{"compound": "Ru(EtCp)(dmpd) adsorbed on Ru(0001) precovered with 7.5 NH per nm²", "system": "1.59 nm² cell, dmpd: 2,4-dimethylpentadienyl", "method": "r2SCAN+rVV10//rev-vdW-DF2", "remark": "the same calculation in rev-vdW-DF2 missed its lab check on clean surfaces", "E_ads (negative if bound) [eV]": -1.12}
{"compound": "gas-phase dissociation SiH2Me → SiHMe + H", "method": "B2GP-PLYP-D3(BJ)//ωB97X-D3(BJ)", "remark": "not checked against measurements", "bond strength (BDE, 0 K) [eV]": 2.89}
{"compound": "a-Ga-Zn-O (cation ratio Ga:Zn = 5:1)", "system": "O atom (bonded to 4 Ga at 1.89 to 2.12 Å), defect-free, quenched sample 2", "method": "r2SCAN with semicore states", "remark": "such values missed their lab check; a learned potential made the glass", "¹⁷O quadrupole coupling constant (C_Q) [MHz]": 2.23}
{"compound": "the reaction AlI3* → AlI2* + I* on IrAl(110)", "method": "non-spin-polarized r2SCAN+rVV10//rev-vdW-DF2 in VASP", "remark": "the same calculation in rev-vdW-DF2 missed its lab check; these minima needn't be the lowest", "forward E_b with the local minimum just ahead of the TS on the path as initial state [eV]": 0.008, "E_a,rev from the local minimum directly following the TS [eV]": 0.109}
{"compound": "α-quartz silica", "system": "S-vacancy pair (S_O–V_O), net spin 1 μB at charge +1 and 0 μB at charge 0, in a metastable form at charge 0", "method": "DD-r2SCAN", "remark": "one charge is never the lowest (negative U)", "generalized coordinate change ΔQ, charge states +1/0 [amu^½ Å]": 2.66, "largest atom displacement on changing charge state, +1/0 [angstrom]": 0.38}
{"compound": "reaction Mo(acac)3(g) + 9/2 O2(g) → Mo(s) + 15 CO(g) + 21/2 H2(g)", "system": "acac: acetylacetonate", "method": "RPBE//rev-vdW-DF2", "remark": "this method missed its lab check, putting depositions too far uphill", "ΔE_elec of reaction [eV]": 1.21, "Gibbs free energy of reaction at 200 °C and 1 bar partial pressure of each gas [eV]": -15.38, "Gibbs free energy of reaction at 300 °C and 1 bar partial pressure of each gas [eV]": -18.24, "Gibbs free energy of reaction at 400 °C and 1 bar partial pressure of each gas [eV]": -21.10}
{"compound": "dissociation of adsorbed MoI into adsorbed Mo and I on Si-terminated tetragonal MoSi2(112)", "method": "optB88-vdW//rev-vdW-DF2", "remark": "this method puts whole depositions too far uphill", "reaction energy at infinite separation of the adsorbed species [eV]": 0.73}
{"compound": "diamond cubic silicon", "space_group": "Fd-3m", "system": "Te-H pair (Te_Si–H_i), charge +1, C3v symmetry, atom: the defect's H, with 1 Si as neighbours", "method": "DFT (r2SCAN)", "Einstein frequency along the stiffest axis (all other atoms fixed) [cm^-1]": 1919, "ν̃_E (intermediate-stiffness axis, all other atoms fixed) [cm^-1]": 798, "ν̃_E (softest axis, all other atoms fixed) [cm^-1]": 788}
{"compound": "amorphous InGaZnO4 (cooled at 270 K/ps)", "system": "O atom (bonded to 2 In and 2 Zn; 3.53 Å from the defect) at interstitial H (charge +1; as a hydroxyl; nearest metals Zn at 2.5 Å, In at 2.8 Å, In at 2.8 Å, Ga at 3.0 Å and In at 3.1 Å)", "method": "DFT (r2SCAN)", "remark": "such values missed their lab check; a learned potential made the glass", "¹⁷O quadrupole coupling constant (C_Q) [MHz]": 3.03, "electric-field-gradient (EFG) asymmetry η": 0.82}
{"compound": "cobalt", "space_group": "P6_3/mmc", "system": "brittle cleavage along a (0001) sheet of Mo solutes occupying Co lattice sites, 4.78 Mo per nm² or 1 per 4 primitive cells of the plane, neutral cell, cut between atomic planes 1.98 Å apart", "method": "DFT (PBEsol)", "remark": "not checked against measurements", "relaxed work of separation W_sep (both surfaces combined) [J/m2]": 5.18}
{"compound": "gaseous bis(1-dimethylamino-2-propoxo)nickel (Ni(dmap)2)", "system": "N atom (bonded to 3 C and Ni; one of 2 alike), isolated molecule", "method": "r2SCAN+rVV10", "N-C bond length (min) [angstrom]": 1.47, "longest N–C bond length [angstrom]": 1.49, "d(N–Ni) [angstrom]": 1.92}
{"compound": "amorphous Al2O3 bearing 7.2 OH groups per square nanometer", "system": "C atom (bonded to 3 H and In; one of 3 alike) of intact adsorbed InMe3, coverage 0.90 per nm²", "method": "r2SCAN+rVV10", "remark": "one small patch, and a learned potential made the glass; the surface is metastable, as it has a lower form; at best metastable, as a reacted form is lower; a bond of the surface opens", "d(C–H) [angstrom]": 1.09, "d(C–In) [angstrom]": 2.19, "height above the topmost non-hydrogen atom of the adsorbate-free surface [angstrom]": 0.5}
{"compound": "Al/Rh-terminated RhAl(110) with one Al atom 4.3 Å below the surface replaced by Ta", "method": "BEEF-vdW on rescaled rev-vdW-DF2 geometries", "remark": "the same calculation in rev-vdW-DF2 missed its lab check on pure metals", "formation energy of substitutional Ta on the Al site (referenced to the elemental solids) [eV]": 1.57}
{"compound": "aqueous cleavage of the In-O bond of In(OH)2(H2O)-OZn(OH)(H2O)2 (a cluster model of an oxide of In, Ga, Zn or Sn, such as IGZO or ITO) by acid hydrolysis with H3O⁺", "system": "3 further explicit waters, etchant at 1 mol/L, hydrolysis", "method": "LC-ωPBE-D3(BJ)/SMD//B3LYP-D4", "remark": "this method missed its lab check; includes the metal's uptake of water; the metal may hold too few waters; forms with a further bridge, which can be much lower, were left out", "relative Gibbs energy of the pre-reactive complex (25 °C, separated reactants as zero) [kJ/mol]": -43.4, "relative Gibbs free energy of the In–O cleavage TS at 25 °C (separated reactants = 0) [kJ/mol]": 5.7, "relative Gibbs energy of the post-reaction complex (25 °C, separated reactants as zero) [kJ/mol]": -20.3}
{"compound": "aqueous cleavage of the Si-Si bond of Si(OSiH3)3-SiH3 (a cluster model of silicon under its native oxide) by water", "system": "3 further explicit waters, in pure water, associative path", "method": "LC-ωPBE-D3(BJ)/SMD//B3LYP-D4", "remark": "this method missed its lab check", "maximum Gibbs energy rise from the reactants or any minimum to a later transition state at 25 °C [kJ/mol]": 126.5, "log10 of the Eyring rate constant per bond (s⁻¹) in pure water at 25 °C": -9.4}
{"compound": "interstitial H in a stack of amorphous HfO2 and amorphous SiO2 between TiN(001) electrodes with 1.7 more O per nm²", "system": "10.9 Å from the electrode's outer plane at interface 1 (with the amorphous HfO2) and 1.4 Å from the boundary between the oxides, in the amorphous HfO2, 8.6×10¹³ per cm²", "method": "LAK", "remark": "one site in one model", "number of electrons transferred from the defect to the electrode (Bader)": -0.52, "net atomic charge of H from Bader analysis [e]": -0.58}
{"compound": "amorphous Si3N4 with 4.3 NH2 and 4.3 NH per nm²", "system": "reaction [C4H7O2]* + Ru(EtCp)2 → EtCp* + [C4H7O2]Ru(EtCp) (Ru(EtCp)2 = bis(ethylcyclopentadienyl)ruthenium) at a full inhibitor layer of butanoic acid (bound by nPrCOOH + NH2* → C4H7O2* + NH3; 4.3 per nm²), less one molecule per cell,, 1.16 nm² cell, gas at 10 Pa", "method": "transition-state theory on optB88-vdW//r2SCAN+rVV10", "remark": "not checked against measurements; from a constrained structure, not a true saddle; its edge-sharing tetrahedra may be unusually reactive; one patch of a glass that a learned potential made; the slab has a lower form; with estimated vibrations", "base-10 logarithm of the unimolecular rate constant from the adsorbed state in s⁻¹ at 250 °C": -36.4}
{"compound": "cleavage of hydrogen from surface-bound CH3CCH, with CH3CC and H both staying adsorbed, on NiSi2(111) terminated by silicon", "method": "harmonic transition-state theory on rev-vdW-DF2", "remark": "this method missed its lab check on barriers", "log10 of the rate constant of the forward reaction in s⁻¹ at 200 °C": 0.1, "log10 of the rate constant of the forward reaction in s⁻¹ at 300 °C": 2.5, "log10 of the rate constant of the forward reaction in s⁻¹ at 400 °C": 4.2, "log10 k_b (s⁻¹ per site, unit coverages) at 300 °C": 7.6, "log₁₀ of the surface reaction probability per collision from the gas phase at 300 °C": -0.3}
{"compound": "zinc-blende gallium phosphide", "space_group": "F-43m", "system": "C incorporated on the Ga sublattice (C_Ga), charge -1, C relaxed off the site", "method": "DFT (r2SCAN)", "C–P distance for the 3 nearest P atoms among the neighbors of C and of its initial site [angstrom]": 1.82, "C–P bond-stretching force constant k (3 closest P among the neighbours of C and of its original site) [eV/Å²]": 11.0, "C–P distance (4th nearest P among the neighbors of C and of its original site) [angstrom]": 3.13, "C–P stretching force constant for the 4th nearest P among the neighbors of C and of its initial site [eV/Å²]": 0.9}
{"compound": "substitutional NO on the Se site in a freestanding 2H-WSe2 monolayer", "method": "r2SCAN+rVV10", "remark": "not checked against measurements", "formation energy when neutral (from N2 gas, O2 gas and solid Se) [eV]": 0.87}
{"compound": "the gas-phase reaction SnMe3(CH2Ph) → SnMe3 + CH2Ph", "method": "ωB97M-V//PBE0-D3(BJ)", "BDE_298 [kJ/mol]": 245.8, "Gibbs free energy change of the reaction at 298 K and 1 bar [kJ/mol]": 193, "Gibbs free energy change of the reaction at 500 K and 1 bar [kJ/mol]": 154, "Gibbs free energy change of the reaction at 700 K and 1 bar [kJ/mol]": 115}
{"compound": "monoclinic HfO2", "space_group": "P21/c", "system": "interstitial Ir, net spin 1 μB at charge +2 and 0 μB at charge +1", "method": "DFT (r2SCAN)", "remark": "such barriers missed their lab check, and real ones can be far lower", "classical electron-capture energy barrier from the crossing of the configuration-coordinate curves, initial charge +2 [eV]": 1.02, "Marcus electron-capture barrier, q = +2 [eV]": 1.17}
{"compound": "lone chromium atom on a free-standing one-layer 1H-WS2 membrane with a small pore of two neighbouring missing S columns", "method": "RPBE on r2SCAN+rVV10 geometries", "remark": "the same calculation in r2SCAN+rVV10 missed its lab check", "E_bind at the most favourable binding site, free-atom reference, positive when bound [eV]": 2.28, "energy at the most stable site relative to an adatom on the pristine sheet [eV]": -1.74}
{"compound": "OH/H-terminated Ge(100)-(2×1) (one of each per dimer, all OH on the same side of the dimer row)", "system": "band of the Ge-O stretch of O bonded to Ge and Hf (mixed with the Hf-O stretch of O bonded to Ge and Hf; one mode per cell) at the reacting site after the step O-H* + Hf(NEtMe)4 → O-Hf(NEtMe)3* + HNEtMe, 1.3 nm² cell", "method": "rev-vdW-DF2", "remark": "the product may have lower forms", "average length of the stretching bonds [angstrom]": 1.784}